First-principles data

Within r2SCAN meta-GGA, Cd substituting for Ti (7-fold site) in Ti3B4 (space group C2/m) (1 in 15) is found to have a DOS near E_F (about ±0.4 eV) of 0.346 states/eV per atom.
a (110)-oriented YScAuAg surface (space group P4mm) (7.3 Å thick film) was studied in DFT (PBEsol), where its E_vac − E_F equals 3.4 eV.
Within DFT (PBEsol), SrCu (space group R-3m) (remark: doubtful) is found to have a ⟨v_F⟩ of 4.319 10⁵ m/s.
a (110)-oriented L21 Rh2CuSn surface (6.5 Å thick film) was studied in r2SCAN meta-GGA, where its average nearest-neighbor distance ⟨d_NN⟩ equals 2.619 angstrom, its extent of the slab's atomic coordinates along the surface normal equals 4.556 angstrom and its closest atom–atom distance equals 2.575 angstrom.
Within vdW-DF, a tungsten-for-chromium substitution in CrAl3 (space group I4/mmm) (1 of 8 replaced) (remark: doubtful: it includes the strain energy of another functional's geometry) is found to have a substitution energy of 0.2 eV.
A neutral hydrogen interstitial in Ir2RhGa4 (space group I4/mmm) (supercell size: 28 atoms, reference: pure elements) was studied in r²SCAN+SOC (remark: doubtful: it includes the strain energy of another functional's geometry), where its formation energy E_f equals 0.6 eV.
Within DFT (PBEsol), a neutral phosphorus monovacancy (site 2 of 8) in ordered Ga0.125Al0.875P (space group P3m1) (simulation box of 48 atoms) (remark: doubtful: the moment doesn't fit the electron count, so bands are partly filled on this k-mesh) is found to have a total spin moment per cell of 0.875 Bohr magnetons and a maximum atom-resolved spin moment of 0.058 Bohr magnetons.
Within r2SCAN meta-GGA, a neutral nickel monovacancy (site 3 of 3) in TaNi7 (space group P-6m2) (simulation box of 24 atoms) is found to have a DOS near E_F (about ±0.4 eV) of 1.353 states/eV per atom.
Within r2SCAN meta-GGA, a mercury-for-aluminum substitution (next to 8 Al and 4 Nb) in Ti2TaNbAl12 (space group P4/mmm) (x_Hg = 2.08%) is found to have a cell parameter a of 3.838 angstrom, a unit cell dimension c of 17.17 angstrom, an average distance from the dopant site to its 12 nearest neighbors of 2.875 angstrom and a change in average atomic volume of 0.807 %.
a (11-20)-oriented NiPtBi2 surface (space group P-3m1) (8.5 Å thick film) was studied in HSE06 hybrid DFT, where its E_vac − E_F equals 4.4 eV.
Within vdW-DF3-opt1, a (110)-oriented RuSn surface (space group Pm-3m) (18.1 Å thick film) (remark: doubtful: it includes the strain energy of another functional's geometry) is found to have a γ_surf of 1.2 J m⁻².
Ca substituting for Sr (next to 6 Au and 12 Pd) in Sr2Pd5Au5 (space group Pmmm) (1 in 4) was studied in r²SCAN+SOC, where its DOS near E_F (about ±0.4 eV) equals 0.441 states/eV per atom.
Within HSE06 hybrid DFT, a strontium-for-barium substitution (site 2 of 2) in Ba2MnO3 (space group C2/c) (1 of 8 replaced) (remark: not the ground state) is found to have a calculated widest gap in the density of states around E_F of 2.671 eV, a calculated HOMO-LUMO gap of 2.671 eV, a total spin moment per cell of 20 Bohr magnetons and a maximum atom-resolved spin moment of 4.138 Bohr magnetons.
CrW7B8 (space group C2) was studied in BEEF-vdW, where its V/N equals 10 A^3/atom.
Within DFT-LDA, a neutral Ni vacancy (site 8 of 8) in Ni31Si12 (space group P321) (43-atom cell) is found to have a DOS near E_F (about ±0.4 eV) of 0.702 states/eV per atom.
Within DFT-LDA, K2LiAgTiS4 (space group P1) is found to have a formation energy from the elements of -1.2 eV per atom.
A manganese-for-tantalum substitution (6-fold site) in Zr2Ta4C5Si (space group Pm) (1 of 8 replaced) was studied in SevenNet-l3i5 (machine-learned potential), where its substitution energy equals 2.7 eV.
Neutral interstitial nitrogen in Zr4N3 (space group I4/mmm) (simulation box of 35 atoms) was studied in DFT (PBEsol), where its DOS near E_F (about ±0.4 eV) equals 0.406 states/eV per atom.
Within DFT (PBEsol), Mg3Y2 (space group P4/mmm) is found to have a calculated band-gap energy of 0.0 eV.
Within DFT (PBEsol), ScMnPb (space group P4/nmm) is found to have a DOS near E_F (about ±0.4 eV) of 0.863 states/eV per atom, a spin polarisation of the electronic states near the Fermi level of -13.06 %, a polycrystalline shear modulus in the Voigt-Reuss-Hill approximation of 35.37 GPa, an E_Hill of 93.18 GPa, a C11 of 126.5 GPa and a C12 of 83.14 GPa.
A manganese-for-iron substitution in FeIr7 (space group I4/mmm) (1 of 4 replaced) was studied in DFT (PBEsol), where its substitution energy equals -0.4 eV.
Within TM, a gallium-for-copper substitution in CaCu3Ir4O12 (space group Im-3) (1 of 6 replaced) is found to have a DOS near E_F (about ±0.4 eV) of 0.556 states/eV per atom.
Within TPSS, Sn4Ge4Se5Te3 (space group Pm) is found to have a calculated band-gap energy of 0.6 eV.
Within HSE06 hybrid DFT, a (11-20)-oriented LaYBiTe surface (space group R3m) (6.7 Å thick film) is found to have a DOS near E_F (about ±0.2 eV) of 0.351 states/eV per atom.
A lead-for-magnesium substitution in MgLaPd4In2 (space group R-3m) (1 of 4 replaced) was studied in r2SCAN meta-GGA, where its substitution energy equals 1.6 eV.
Neutral interstitial nitrogen in Mo2N3 (space group Cm) (simulation box of 30 atoms) was studied in HSE06 hybrid DFT (remark: doubtful: the moment doesn't fit the electron count, so bands are partly filled on this k-mesh), where its total spin moment per cell equals 1.25 Bohr magnetons and its maximum atom-resolved spin moment equals 0.552 Bohr magnetons.
a (001)-oriented PtCu2 surface (space group I41/amd) (16.7 Å thick film) was studied in HSE06 hybrid DFT, where its E_vac − E_F equals 5.3 eV.
Within optPBE-vdW, a neutral Rh-on-Ti antisite in TiRhCo4 (space group F-43m) (24-atom cell) (remark: doubtful) is found to have a DOS near E_F (about ±0.4 eV) of 1.317 states/eV per atom, a spin polarisation of the electronic states near the Fermi level of -57.04 %, a total spin moment per cell of 27 Bohr magnetons and a maximum atom-resolved spin moment of 1.628 Bohr magnetons.
A nickel-for-rhodium substitution in a sheet of RhSbS3 (1 of 8 replaced) was studied in r²SCAN+rVV10, where its E_vac − E_F equals 5.4 eV.
Within HSE06 hybrid DFT, neutral interstitial selenium in Ac2MnO2Se2 (space group P-1) (simulation box of 28 atoms) is found to have a maximum host-atom displacement of 1.086 angstrom.
Within DFT (PBEsol), neutral antisite zirconium on the hafnium sublattice in Hf2ZrTiO8 (space group C2/m) (simulation box of 36 atoms) is found to have an average nearest-neighbor outward relaxation at the defect site of 0.011 angstrom and a maximum host-atom displacement of 0.013 angstrom.
Ir2P3N (space group P21) was studied in AM05 (remark: doubtful: it includes the strain energy of another functional's geometry), where its energy of mixing ΔE_mix (reference states: IrN2 and IrP2, both in space group P21/c) equals 161.2 meV per atom.